Computed values

With r2SCAN, we obtain for interstitial hydrogen near the SiO₂/Si(111) heterointerface (distance to interface 1 = 0.1 Å, in a-SiO₂, CN(Si) = 2 at q = +1, CN(Si) = 1 at q = -1) (remark: one site in one model; the same calculation in HSE06 missed its lab check) a transition level above valence band of Si (+1/-1) of 0.45 eV.